Crystal & Symmetry & System & Theory & Remark & Result \\
\hline
amorphous-phase InGaZnO4 & - & Ga atom (bonded to 6 O; 3.92 Å from the defect) at interstitial H (charge +1; as a hydroxyl; nearest metals Ga at 2.3 Å, In at 2.6 Å, Ga at 2.6 Å, Zn at 2.7 Å and Ga at 2.9 Å) & DFT (r2SCAN) & not checked against measurements; a learned potential made the glass; without the cell's charged background, about 0.2 eV higher per unit of positive charge; with the core hole its sign may differ & initial-state Ga 1s core-level binding energy shift relative to the Ga average in the defect-free film -0.43 eV; change in the atom's initial-state Ga 1s binding energy on introducing the defect 0.03 eV \\
gaseous HfH4 & - & name: hafnium tetrahydride & binary-encounter-Bethe (BEB) theory on Hartree-Fock orbitals with an ωB97M-V threshold & not checked against measurements; Hartree-Fock's electronic state may differ from DFT's & Maxwellian-averaged ionization rate coefficient at an electron temperature of 2 eV 2.5e-16 m³/s; Maxwellian-averaged ionization rate coefficient at an electron temperature of 3 eV 2.1e-15 m³/s; Maxwellian-averaged ionization rate coefficient at an electron temperature of 5 eV 1.3e-14 m³/s; Maxwellian-averaged ionization rate coefficient at an electron temperature of 10 eV 6.1e-14 m³/s \\
CN* → C* + N* on Mo(321) & - & - & harmonic transition-state theory on optB88-vdW//rev-vdW-DF2 & the same calculation in rev-vdW-DF2 missed its lab check on barriers & log₁₀ of the forward rate constant kf (s⁻¹) at 200 °C 1.4; log₁₀ of the forward rate constant kf (s⁻¹) at 300 °C 3.4; log₁₀ of the forward rate constant kf (s⁻¹) at 400 °C 4.8; 300 °C reverse rate constant per site at unit coverages, log10(k/s⁻¹) 1.4 \\
surface reaction BF2_ads → BF_ads + F_ads on single-crystal Ru(0001) & - & - & harmonic transition-state theory on optB88-vdW//rev-vdW-DF2 & the same calculation in rev-vdW-DF2 missed its lab check on barriers & log₁₀ of the forward rate constant kf (s⁻¹) at 200 °C 5.2; log₁₀ of the forward rate constant kf (s⁻¹) at 300 °C 6.6; log₁₀ of the forward rate constant kf (s⁻¹) at 400 °C 7.5; 300 °C reverse rate constant per site at unit coverages, log10(k/s⁻¹) 8.1 \\
V_O at the 180° domain wall parallel to (100) in the polar orthorhombic Pca2₁ phase of HfO2 & - & tetragonal order parameter of equal sign on both sides, polar layers in registry, charge q = 0, defect at (0.25, 0.75, 0.25) referred to the nonpolar parent cell, O site (CN 3), 51 Å² of wall per defect & LDA on r2SCAN+rVV10 geometries & not checked against measurements; the fixed cell favours places midway through a step & trapping energy of the defect at the domain wall, positive if attractive 0.081 eV \\
α-Al2O3 & R-3c & As on Al's site, charge +1, spin 1/2, about C3 symmetry, nucleus: As with 6 O at 1.93 to 2.00 Å, part of the defect and with the most spin & r2SCAN on HSE06 geometries & this charge is never the stable one; the isotropic part lacks core polarization; in a test radical the isotropic part was over 25% off the all-electron value & ⁷⁵As isotropic hfcc 8022 MHz; b(⁷⁵As) (anisotropic hf term, A∥ = a + 2b) 3.35 MHz \\
Y- and F-doped o-HfO2 (Pca2₁), Y on 3.12% of cation sites and F on 1.56% of anion sites & - & σ = 0, Hf31YO63F SQS (one configuration), lowest path found for P reversal of 32 f.u., no constraint on the path & r2SCAN+rVV10 & not checked against measurements & barrier height for polarization switching 58.6 meV per formula unit \\
hydrogenated amorphous silicon carbonitride (SiCN:H) with 39% H (modelled as Si36N22C28H54) & - & reaction Si-C + H2O → Si-OH + H-C of one molecule with one Si-C bond, at one 1.85 Å bond picked as typical, with the attacked Si bonded to 1 H, 1 N and 2 C, and the leaving C to 1 H and 3 Si at angles of 106°, 110° and 116° to the bond & rev-vdW-DF2 on r2SCAN+rVV10 geometries & not checked against measurements; the glass is a bond-switching model & ΔE(free molecule + empty glass → pre-reaction complex) -0.59 eV \\
CH3CH* dissociation to CH2CH* + H* over the hexagonal MoSi2(10-11) surface with Si termination & - & - & rev-vdW-DF2 & - & TS C···H distance (bond cleavage) 1.59 Å; rigid-slab imaginary frequency at the first-order saddle point, given as a positive number 494 1/cm; q_ads(TS), net Bader charge -1.11 e; ΔZPE‡ (forward) -0.14 eV \\
gaseous RuClBr3⁻ & - & anion of: tribromochlororuthenium & ωB97M-V//ωB97X-D3(BJ) & a ground state's spin is unsure & spin multiplicity of the lowest electronic state 4 \\
perovskite-type SrTiO3 in which lanthanum replaces 2 of the strontium atoms and gallium replaces 2 of the titanium atoms in 8 formula units & - & one quasi-random cell, stress-free, space group Amm2, pseudocubic axes a ≤ b ≤ c, single domain at 0 K and fixed strain & DFT-LDA & the same calculation in r2SCAN+rVV10 missed its lab check; functionals disagree over twofold along one direction; functionals disagree on whether it's polar; the cell is polar, so this may be a frozen ferroelectric's response; omits the quantum motion that keeps real SrTiO3 non-polar & lowest eigenvalue of ε(0) 94.6; intermediate principal static dielectric constant 163; largest eigenvalue of the static dielectric tensor 220 \\
gas-phase electron-impact dissociative ionization SnCl2(NH2)2 + e⁻ → NH2⁺ + SnCl2(NH2) + 2e⁻ & - & - & r2SCAN-D4//ωB97X-D3(BJ) & not checked against measurements & 0 K thermochemical limit for the reaction 13.82 eV \\
amorphous-SiO2/β-Ga2O3(-201) stack & - & O atom (bonded to 1 Si at 1.64 Å and 2 Ga at 2.04 to 2.08 Å; 1.3 Å into the β-Ga2O3 from the interface) in a stack & PBEsol ΔSCF on HSE06 geometries & atoms' shifts narrowly missed their lab check; one small model of the interface & O 1s BE shift vs. the mean BE inside β-Ga2O3 0.69 eV; initial-state part of the O 1s shift (relative to the mean line inside the β-Ga2O3) 0.30 eV; final-state (screening) part of the O 1s shift (relative to the mean line inside the β-Ga2O3) 0.39 eV \\
PtSi (platinum monosilicide) & Pnma, no. 62 & W_Pt & LAK + defect scattering theory & not checked against measurements; the crystal distorts easily, so it may depend on the cell & Δρ0,avg/c in the dilute limit 35.9 μΩ cm per at.% \\
EtOH adsorbed on a free monolayer of MoS2, with one top S in 16 missing & - & molecular adsorbate, areal density 0.72 nm⁻² & ωB97M-V//r2SCAN+rVV10 & not checked against measurements & adsorption energy, defined as E(adsorbate/surface) − E(surface) − E(free adsorbate) -0.40 eV \\
4H-carborundum & - & Co_Si, 4H polytype, charge -1, spin 2, on the hexagonal site of Si, about Cs symmetry, nucleus: Si with 4 C at 1.85 to 1.90 Å, 3.07 Å from the atom with the most spin, mean of 3 alike & r2SCAN on HSE06 geometries & the ground state is unsure & Voronoi spin population of the atom 0.025 electrons \\
reaction Rh(EtCp)(cod)(g) + 9/2 CH3CH(CH3)OH(g) → Rh(s) + 9/2 CH3C(CH3)O(g) + 15/2 C2H4(g) & - & cod: 1,5-cyclooctadiene & ωB97M(2) with measured sublimation enthalpies & the same calculation in ωB97M-V missed its lab check & ΔHr at 298 K 5.73 eV \\
the reactant complex of the gas-phase ligand exchange Zn(C2H5)2 + Al(CH3)3 → Zn(C2H5)(CH3) + Al(C2H5)(CH3)2 & - & singlet & PBE0-D3(BJ)//ωB97X-D3(BJ) & not checked against measurements & relative enthalpy at 298 K (vs. separated reactants) -44.2 kJ mol⁻¹ \\
amorphous TiO2 with 4.1 OH per nm² & - & MoO2Cl2 adsorbed on a full inhibitor layer of 3-hexyne (bound by hexyne + H* → C6H11*; 2.7 per nm²), less one molecule per cell,, 1.46 nm² cell & transition-state theory on rev-vdW-DF2//r2SCAN+rVV10 & not checked against measurements; one patch of a glass that a learned potential made; with estimated vibrations & Arrhenius Ea for molecular desorption at 400 °C 0.72 eV; log10 of the molecular desorption rate constant in s⁻¹ at 250 °C 10.6; log10 of the molecular desorption rate constant in s⁻¹ at 400 °C 12.1; log10 of the molecular desorption rate constant in s⁻¹ at 550 °C 13.1 \\
Si (elemental silicon) & Fd-3m, no. 227 & decohesion at a (111) layer of carbon atoms substituting for silicon, C at the cleaved surface after relaxation, C areal density 1.95 nm⁻², i.e. 1 per 4 in-plane primitive cells, uncharged cell, interlayer spacing 2.36 Å at the cut & DFT (r2SCAN) & - & QTAIM atomic charge q(C) -2.25 e; shortest carbon-silicon distance 1.882 Å; height h_C above the highest host surface atom -0.56 Å \\
a-Al2O3 on SnO(001) & - & mean line of the regular Al atoms inside the amorphous Al2O3 in a stack & PBEsol on HSE06+D3(BJ) geometries & one small model of the interface; the frozen core made Al's shifts 12% off in test molecules & standard deviation of the initial-state Al 2p core-level shift across atoms 0.32 eV \\
reaction NiCp(NO)* → Ni(Cp)* + NO* on Si-terminated NiSi2(111) & - & - & harmonic transition-state theory on optB88-vdW//rev-vdW-DF2 & the same calculation in rev-vdW-DF2 missed its lab check on barriers & log₁₀ of the forward rate constant kf (s⁻¹) at 200 °C 7.6; log₁₀ of the forward rate constant kf (s⁻¹) at 300 °C 8.6; log₁₀ of the forward rate constant kf (s⁻¹) at 400 °C 9.3; common logarithm of the reaction probability per molecule striking the surface from the gas at 300 °C 0.0 \\
MoO2I2 + CO → MoOI2 + CO2 (O transfer, gas phase) & - & - & PBE0-D3(BJ) on a saddle from the learned potential OrbMol-v2 & not checked against measurements; DFT didn't confirm this saddle & transition-state electronic energy relative to the separated reactants (triplet path) 219.4 kJ/mol \\
Au (gold) & Fm-3m, no. 225 & Au-site Nb at the energy barrier top for 1/6[11-2] shear on (111) & DFT (r2SCAN) & not checked against measurements & ΔE_seg (site adjacent to the fault plane, nearest position, negative = segregation favored) 0.122 eV; E_seg at the most stable site near the fault, negative for binding 0.012 eV; Δγ per 1% of sites (dilute random solution estimate) 7.2 mJ/m² \\
gas-phase reaction SiH3(StBu) → SiH3(SH) + Me2C=CH2 & - & - & ωB97M(2)//PBE0-D3(BJ) & not checked against measurements & one-step enthalpy of the transition state relative to the reactants at 298 K 231.2 kJ mol⁻¹ \\
gaseous W(OH)4⁻ & - & doublet, anion of: tetrahydroxotungsten & ωB97X-D3(BJ) & - & zero-point energy correction 1.438 eV \\
unsupported (0001) nanosheet of 4 cation layers taken from the wurtzite polymorph of ZnO (P6_3mc) & - & 2×2 cell, with 1 × (O²⁻ added on the positive face and O²⁻ taken off on the negative face) per 36 Å² cell & one-shot HSE06 on r2SCAN+rVV10 orbitals and geometries & not checked against measurements; rough, as the bare film leaves this phase & total-energy difference from the pristine slab per charge pair introduced at the surfaces (negative = stabilizing) 1.453 eV \\
the reaction SiH3I* → SiH3* + I* on Si-terminated C54-TiSi2(111) precovered with 15.4 Si per nm² & - & 1.36 nm² cell & optB88-vdW//rev-vdW-DF2 & the same calculation in rev-vdW-DF2 missed its lab check on clean surfaces' barriers; the surface itself rearranges; the layer is metastable; the clean surface's value is doubtful & transition-state energy relative to that on the clean surface, both referenced to the gas phase 0.02 eV \\
gas-phase reaction HCl + Si(OSiH3)3 → H + SiCl(OSiH3)3 & - & second reactant: a molecular model of an E′ centre, which is a threefold Si with an unpaired electron; surface modeled: silica & ωB97X-D3(BJ) & - & molar activation entropy from infinitely separated reactants along the doublet reaction path at 1 bar and 298 K -145.7 J/(mol K); vibrational zero-point component of Δ‡H on the doublet PES referenced to the separated reactants -3.4 kJ mol⁻¹ \\
amorphous SiO2 surface carrying 4.1 × 10¹⁴ OH/cm² & - & band of the wag of CH2 bonded to C and N (mixed with the umbrella of CH3 bonded to C; 2 modes per cell) at the reacting site before the step O-H* + O-Hf(NEtMe)3* → (O)2Hf(NEtMe)2* + HNEtMe (earlier: Hf(NEtMe)4 binds at O-H and loses NEtMe as HNEtMe), A_cell = 1.5 nm² & r2SCAN+rVV10 & such values missed their lab check in r2SCAN+rVV10; one small patch, and a learned potential made the glass & intensity-weighted ⟨ν̃_harm⟩ 1372 1/cm \\
gas-phase dissociative ionization e⁻ + SnCl(OEt) → SnCl + OEt⁺ (rearranged) + 2 e⁻ & - & - & CCSD(T)//ωB97X-D3(BJ) & not checked against measurements & 0 K thermochemical limit for the reaction 9.86 eV \\
gas-phase dissociative electron attachment e⁻ + PH2(OMe) → PH2⁻ + OCH3 & - & - & B2GP-PLYP-D3(BJ)//ωB97X-D3(BJ) & not checked against measurements & 0 K thermochemical limit for the reaction 2.22 eV \\